Computed values

amorphous InGaZnO4 of low density (5.53 g/cm³), Zn atom (bonded to 5 O at 1.96 to 2.15 Å), defect-free, quenched sample 7 / HSE06 on r2SCAN geometries (remark: such values missed their lab check; a learned potential made the glass) / ⁶⁷Zn NMR quadrupolar coupling parameter C_Q 15.0 MHz